According to HSE06, trigonal Ba2RhTaO6 (P-3m1) has a computed least direct gap of 4.16 eV.
According to r2SCAN+rVV10, orthorhombic CsSiN2H (Immm) has a computed least direct gap of 2.48 eV.
At the r2SCAN+rVV10 level, monoclinic K2Ag3Ca3Br11 (Cm) shows a computed least direct gap of 2.74 eV.
According to HSE06, berndtite (SnS2) (P-3m1) has a computed least direct gap of 2.74 eV. Experimentally, it has a smallest direct gap of 2.88 eV (CdI2 type, single crystal, forbidden direct transitions, optical absorption).
According to r2SCAN, rhombohedral TlCu3Se2 (R3m) has a computed least direct gap of 0.15 eV.
At the HSE06 level, orthorhombic KSiHS (Pnma) shows a computed least direct gap of 2.12 eV.
According to HSE06+D3, trigonal TiBrCl (P-3m1) (spin-restricted) has a computed least direct gap of 1.48 eV and a density of 4.62 g/cm³.
At the HSE06 level, geikielite (MgTiO3) shows a computed least direct gap of 5.33 eV. When MgTiO3 (R-3) is measured, the band gap is 3.7 eV (geikielite).
According to HSE06, rhombohedral LuYTe3 (R-3) has a computed least direct gap of 1.84 eV.
According to HSE06, NaLuO2 (C2/m) has a computed least direct gap of 5.64 eV.
According to HSE06, tetragonal CuI has a computed least direct gap of 2.92 eV. Experiment gives CuI (γ, F-43m) a band gap of 3.1 eV (direct).
At the r2SCAN level, monoclinic CdSe2O5 (C2/c) shows a computed least direct gap of 3.74 eV.
According to PBEsol, tetragonal CdZnSiS4 (I-4) has a computed least direct gap of 2.55 eV.
At the HSE06 level, trigonal NaAgSc2O4 (P-3m1) shows a computed least direct gap of 4.48 eV and a density of 4.64 g/cm³.
According to r2SCAN+rVV10, Ga2SnS5 (Imm2) has a computed least direct gap of 1.76 eV.
According to r2SCAN, orthorhombic Ba2ScO2(BO3) (Ima2) has a computed least direct gap of 4.12 eV.
At the r2SCAN+rVV10 level, TlCdBr3 (Pnma) shows a computed least direct gap of 3.15 eV.
At the HSE06 level, spinel Sn3N4 (Fd-3m) shows a computed least direct gap of 1.71 eV. When it is measured, the band gap is 1.6 eV (γ, spinel, direct, approximate).
At the HSE06 level, 1T'''-MoS2 (P31m) shows a computed least direct gap of 1.00 eV.
According to HSE06, Ba2TeI3 (P-1) has a computed least direct gap of 2.63 eV.
At the HSE06 level, NaBaH3 (Pm-3m) shows a computed least direct gap of 3.71 eV.
According to r2SCAN+rVV10, rhombohedral Y2MgTe4 (R-3m) has a computed least direct gap of 2.15 eV.
At the HSE06 level, CaUO4 (R-3m) shows a computed least direct gap of 4.16 eV.
According to r2SCAN, NaSrPO4 (P3m1) has a computed least direct gap of 5.51 eV.